r2SCAN run on Zr3NiIr2Zn2Ga [Amm2] finished: Ir quadrupolar coupling magnitude = 663 MHz, highest Ir NQR frequency = 332 MHz
r²SCAN+rVV10 run on hexagonal CsK4AuBi2 [P63/mmc] finished: Au quadrupolar coupling magnitude = 617 MHz, highest Au NQR frequency = 308 MHz
r2SCAN run on monoclinic Ca2IrGa6 [C2/m] finished: Ir quadrupolar coupling magnitude = 60.0 MHz, highest Ir NQR frequency = 34.3 MHz
r2SCAN run on TiIrCuZn [I-4m2] finished: Ir quadrupolar coupling magnitude = 307 MHz, highest Ir NQR frequency = 154 MHz
r²SCAN+rVV10 run on rhombohedral BaCaPtAl [R3m] finished: Al quadrupolar coupling magnitude = 11.2 MHz, highest Al NQR frequency = 3.37 MHz
r2SCAN run on tetragonal Ca2Rh4AuSb3 [P-4m2] finished: Au quadrupolar coupling magnitude = 8.78 MHz, highest Au NQR frequency = 4.39 MHz
r2SCAN run on tetragonal CaAu2ZnAl [I-4m2] finished: Au quadrupolar coupling magnitude = 186 MHz, highest Au NQR frequency = 96.9 MHz
r2SCAN run on triclinic Mg7Ir2Au2 [P-1] finished: Au quadrupolar coupling magnitude = 301 MHz, highest Au NQR frequency = 154 MHz
r2SCAN run on KIrF5 [C2/c] finished: Ir quadrupolar coupling magnitude = 248 MHz, highest Ir NQR frequency = 125 MHz
r²SCAN+U run on monoclinic NiAuF6 [C2/c] finished: Au quadrupolar coupling magnitude = 378 MHz, highest Au NQR frequency = 189 MHz
r²SCAN+U+rVV10 run on K2HgMnCl6 [P-1] finished: Hg quadrupolar coupling magnitude = 81.6 MHz, highest Hg NQR frequency = 41.4 MHz
r2SCAN run on orthorhombic EuPaIr2 [Pmmn] finished: Ir quadrupolar coupling magnitude = 801 MHz, highest Ir NQR frequency = 401 MHz
r2SCAN run on orthorhombic BaAg2AuZn [Imm2] finished: Au quadrupolar coupling magnitude = 170 MHz, highest Au NQR frequency = 86.2 MHz
r2SCAN run on monoclinic La2CuAu [P21/m] finished: Au quadrupolar coupling magnitude = 290 MHz, highest Au NQR frequency = 145 MHz
r2SCAN run on trigonal CaAu2Zn2In [P-3m1] finished: Au quadrupolar coupling magnitude = 251 MHz, highest Au NQR frequency = 126 MHz
r2SCAN run on monoclinic Pt2AgAu [C2/m] finished: Au quadrupolar coupling magnitude = 95.5 MHz, highest Au NQR frequency = 49.7 MHz
r2SCAN run on tetragonal Sr2IrPt3Sb4 [P-4m2] finished: Ir quadrupolar coupling magnitude = 21.0 MHz, highest Ir NQR frequency = 10.5 MHz
r2SCAN run on monoclinic CaAuInGa [C2/m] finished: Au quadrupolar coupling magnitude = 110 MHz, highest Au NQR frequency = 62.7 MHz
r2SCAN run on Sr2Ir3AuGa4 [P-4m2] finished: Au quadrupolar coupling magnitude = 331 MHz, highest Au NQR frequency = 166 MHz
r²SCAN+rVV10 run on triclinic MgHg2Cl6 [P-1] finished: Hg quadrupolar coupling magnitude = 351 MHz, highest Hg NQR frequency = 176 MHz
r2SCAN run on hexagonal Sc3AuGa5 [P-62m] finished: Au quadrupolar coupling magnitude = 11.7 MHz, highest Au NQR frequency = 5.86 MHz
r²SCAN+rVV10 run on tetragonal Cs2IrI2Br4 [I4/mmm] finished: Ir quadrupolar coupling magnitude = 273 MHz, highest Ir NQR frequency = 137 MHz
r2SCAN run on monoclinic Ni2IrSn4 [C2/m] finished: Ir quadrupolar coupling magnitude = 269 MHz, highest Ir NQR frequency = 144 MHz
r2SCAN run on La2IrO6 [P21/c] finished: Ir quadrupolar coupling magnitude = 136 MHz, highest Ir NQR frequency = 76.7 MHz
r2SCAN run on La2Ir2Si2C [C2/m] finished: Ir quadrupolar coupling magnitude = 123 MHz, highest Ir NQR frequency = 66.0 MHz, η of the EFG at C = 0.12
r²SCAN+rVV10 run on triclinic C12H32Au2Cl8N2O6 [P-1] finished: Au quadrupolar coupling magnitude = 13.3 MHz, highest Au NQR frequency = 6.99 MHz
r2SCAN run on hexagonal Y3Mg3CuAuAl [P-6] finished: Au quadrupolar coupling magnitude = 296 MHz, highest Au NQR frequency = 148 MHz
r²SCAN+rVV10 run on trigonal ordered Mg0.5Hg0.5Se [P3m1] finished: Hg quadrupolar coupling magnitude = 12.6 MHz, highest Hg NQR frequency = 6.32 MHz
r2SCAN run on rhombohedral Ba12IrAu6 [R-3] finished: Au quadrupolar coupling magnitude = 180 MHz, highest Au NQR frequency = 98.8 MHz
r2SCAN run on rhombohedral Ti2AuC [R-3m] finished: Au quadrupolar coupling magnitude = 384 MHz, highest Au NQR frequency = 192 MHz
r2SCAN run on Mg2IrAl3 [P63/mmc] finished: Ir quadrupolar coupling magnitude = 379 MHz, highest Ir NQR frequency = 189 MHz
r2SCAN run on MoPd5Au2 [I4/mmm] finished: Au quadrupolar coupling magnitude = 26.0 MHz, highest Au NQR frequency = 13.0 MHz